First-principles data

* silver incorporated on the molybdenum sublattice at the [1-10]-axis (112) symmetric tilt grain boundary of C11b-phase MoSi2, GB solute coverage = 4.89 atoms nm⁻²: r2SCAN meta-GGA (remark: the solute changed the boundary's structure) shortest Ag-Si distance 2.54 Å, shortest Ag-Mo distance 3.05 Å, Bader charge of the Ag solute -0.12 e, expansion normal to the boundary, relative to the clean one 0.47 Å